Compound & Space group & System & measured & Functional & Remark & Result \\
\hline
Zr$_3$GeSi & No. 65 & - & - & N12 & - & formation energy per atom -1.06 eV/atom \\
LaCoGeN & No. 129 & - & - & GGA-PBEsol & - & DOS within ~0.4 eV of E$_F$ 0.490 states/eV per atom \\
CdMgHg$_2$S$_3$Se & No. 6 & - & - & HSE06 & doubtful: it includes the strain energy of another functional's geometry & mixing energy relative to CdHg$_3$S$_3$Se and CdMg$_3$S$_3$Se in the Amm2 structure 4.965 meV atom⁻¹ \\
NaSrRhF6 & P312 & neutral copper interstitial (Cu_i), 27-atom cell, from the pure elements & - & r²SCAN & - & defect formation energy 2.05 eV \\
In3Al2P5 & C2 & - & - & GGA-PBEsol & - & bulk modulus B$_0$ 75 GPa \\
Ge$_{15}$Si & No. 8 & neutral silicon antisite on the germanium site (site 14 of 15), simulation box of 64 atoms & - & r²SCAN & - & average displacement of first-nearest-neighbor atoms away from the defect site -0.039 Å; maximum displacement of a host atom from its unrelaxed position 0.040 Å \\
Ba$_2$NbN$_3$(001) slab & No. 15 & 6.6 Å thick film & - & PET-MAD-S 1.6 (machine-learned potential) & - & surface energy σ 0.80 J/m² \\
Ca2Ru3O8 & P1 & Sb substituting for Ru (site 2 of 3), 1 in 6 & - & r²SCAN & - & unit-cell parameter a 5.014 Å; cell parameter along the b axis 6.213 Å; length of lattice vector c 6.357 Å; ⟨d⟩ from the doped site to its 6 NNs 2.007 Å; relative change in mean atomic volume 1.283 % \\
Ca$_2$MgTe$_2$S & No. 71 & - & - & DSH & - & median of the optical transition energies 6.458 eV \\
Ba4Si2Te5S3 & P1 & - & - & PET-OMat-S (machine-learned potential) & - & Hill shear modulus 10.75 GPa; polycrystalline Young's modulus (Hill) 27.80 GPa; ω$_{max}$(Γ) of the simulation cell 499.4 cm-1; mixing energy relative to Ba$_2$SiS$_4$ and Ba$_2$SiTe$_4$ in the Ama2 structure -14.22 meV atom⁻¹; Poisson's ratio (Voigt–Reuss–Hill average) 0.293; longitudinal acoustic velocity (polycrystalline average) 2.906 km s⁻¹ \\
Y4SiSbTe2 & P2/m & neutral Si-on-Te antisite (site 1 of 2), 32-atom cell & - & HISS & - & DOS within ~0.4 eV of E$_F$ 0.166 states/eV per atom \\
ZrWO$_4$ & No. 141 & - & - & GGA-PBEsol & without LO-TO splitting & top zone-centre optical mode 612 cm-1 \\
LiNbO3-type LiTaO$_3$ & - & tantalum-site gallium, 12.5% Ga-doped & undoped LiTaO3 (R3c): band gap 4.8 eV & SOGGA11-X & doubtful & calculated largest energy gap near the Fermi level 3.319 eV \\
Rh$_8$Sn(001) slab & No. 139 & 7.7 Å thick film & - & r2SCAN+D3(BJ) & - & workfunction 5.01 eV \\
Ba$_2$AuSe(100) slab & No. 63 & 11.3 Å thick film & - & HSE06 & - & calculated E$_{gap}$ 0.00 eV \\
PtTeSe4 & - & sheet & - & GGA-PBEsol & - & conduction band minimum below the vacuum level 4.45 eV \\
LuCuO$_3$ & No. 62 & - & - & r²SCAN & doubtful & hole effective mass (harmonic mean over directions) 2.657 m_0 \\
MoVSe4 & Pmma & neutral Mo vacancy, 24-atom cell & - & TM & - & DOS within ~0.4 eV of E$_F$ 0.498 states/eV per atom; DOS spin polarization near E$_F$ -7.67 %; net spin magnetic moment per cell 1.324 μ_B; maximum atom-resolved spin moment 0.631 μ_B \\
SrCaPtAl(11$\bar{2}$0) slab & No. 160 & 12.9 Å thick film & - & r²SCAN & - & average nearest-neighbor distance ⟨d$_{NN}$⟩ 2.757 Å; slab thickness d between the centres of the outermost atoms 11.10 Å; min. internuclear distance 2.394 Å \\
Cd$_4$ZnSTe$_4$ & No. 160 & - & - & vdW-DF2 & doubtful: the gap is so narrow that the bands may be crossed or inverted & calculated E$_{gap}$ 0.11 eV \\
Y$_3$Zn & No. 123 & zinc-site gallium, substituted fraction x = 1/8 & - & r²SCAN & - & DOS within ~0.4 eV of E$_F$ 1.193 states/eV per atom \\
Mo3GaSe3 & P63/m & Al substituting for Ga, 1 in 4 & - & SevenNet-l3i5 (machine-learned potential) & - & substitution energy E$_{sub}$ 0.82 eV \\
Fr3KBr2Cl2 & Cmmm & - & - & r²SCAN & - & Debye temperature from elastic constants 109.0 K \\
Y$_3$FeAg & No. 11 & - & - & SG4 & - & DOS within ~0.2 eV of E$_F$ 1.153 states/eV per atom \\